Calculated properties

[r²SCAN+rVV10] SrMg2Sb2 (space group #164), (10-12) surface, terminated by a half layer of Sr over Mg: surface energy = 0.74 J/m^2
[r²SCAN] Nb2AlC MAX phase (space group P63/mmc), (10-11) surface, ending in half a plane of C over Al: surface energy = 2.39 J/m^2
[r²SCAN] silver metagermanate (Ag2GeO3) (space group #19), (011) surface, terminated by Ag over a half layer of Ag and O: surface energy = 0.69 J/m^2
[r²SCAN] Sc2GeO5 (space group #15), (001) surface, terminated by a half layer of Sc over O, O, 2 O, Sc, GeO, GeO, Sc, 2 O, O, O and 2 Sc: surface energy = 1.26 J/m^2
[r²SCAN] Y4Mg3Ru2 (space group #10), (001) surface, terminated by Mg over Y: surface energy = 0.81 J/m^2
[r²SCAN] Ti5Si4 (space group P41212), (100) surface, ending in Si over half a plane of Ti and Ti2Si: surface energy = 2.17 J/m^2
[r²SCAN] Sr9In3O2 (space group #164), (0001) surface, terminated by In over 3 Sr: surface energy = 0.61 J/m^2
[r²SCAN+U] farringtonite-type MgCo2(PO4)2, (011) surface, terminated by O over Co, O, P and O: surface energy = 0.66 J/m^2
[r²SCAN] Fe7Al2 (space group #164), (11-20) surface, terminated by Fe7Al2 over Fe7Al2: surface energy = 2.27 J/m^2
[r²SCAN] SrZnV2O7 (space group #14), (100) surface, terminated by O over O and SrZnVO2: surface energy = 0.48 J/m^2
[r²SCAN] L12 TaCo3 (space group Pm-3m), (110) surface, ending in half a plane of Co over TaCo: surface energy = 3.00 J/m^2
[r²SCAN] scheelite-type strontium molybdate, (101) surface, terminated by Sr over O: surface energy = 0.65 J/m^2
[r²SCAN] Ag2Cr2O7 (space group P-1), (10-1) surface, ending in O (out of CrO) over O, O, Cr (out of CrO) and CrO: surface energy = 0.25 J/m^2
[r²SCAN+rVV10] Ge8Se7S (space group #2), (1-12) surface, terminated by 4 Se over Se3S: surface energy = 0.37 J/m^2
[r²SCAN] Sc4AsS2 (space group #63), (100) surface, terminated by Sc4AsS2 over Sc4AsS2: surface energy = 1.51 J/m^2
[r²SCAN] CoNi4 (space group R-3m), (10-11) surface, ending in half a plane of Co over Ni: surface energy = 2.58 J/m^2